First-principles data

Q: What does r2SCAN give for CuRuO₃ in #10?
A: The enthalpy of formation is -0.99 eV atom⁻¹.

Q: What does MS2 give for HfNb₂S₂ in #107?
A: The enthalpy of formation is -0.98 eV atom⁻¹.